Calculated properties

Ru(0001) with Ta in a quarter of its top layer; RPBE (remark: the added element's arrangement is assumed); work function 4.75 eV
Cu(111) with 1/4 ML of substitutional Si in the topmost layer; PBEsol (remark: the added element's arrangement is assumed); work function 4.90 eV
Mo(110) with 1/4 ML of substitutional Mn in the topmost layer; RPBE (remark: the added element's arrangement is assumed); work function 4.33 eV
NiSi2, (335) surface, fluorite structure, unreconstructed, terrace ending in a whole Si-Ni-Si layer, vicinal to (111), third lowest-energy edge termination in PBEsol at midway chemical potentials, whose least coordinated atom is Ni with 4 neighbours, with 1 fewer Si atom per period than the crystal and its terraces would have; LDA on rescaled PBEsol geometries (remark: not checked against measurements); work function 4.69 eV
MoSi2 (molybdenum disilicide) (I4/mmm), (102)-oriented surface, outer planes as cut: Mo/Si/Si/Mo at depths of 0.0/0.4/0.8/1.2 Å, axes: 3.2 × 3.2 × 7.9 Å; RPBE//rev-vdW-DF2 (remark: not checked against measurements); work function 3.86 eV [measured: MoSi2 (I4/mmm): work function = 4.5 eV (approximate mid-value of reported values)]
(111) Rh2Si surface (Pnma), outer planes as cut: Si/Si/Rh/Rh at depths of 0.0/0.2/0.3/0.5 Å, axes: 5.5 × 3.9 × 7.4 Å; RPBE//rev-vdW-DF2 (remark: not checked against measurements); work function 4.50 eV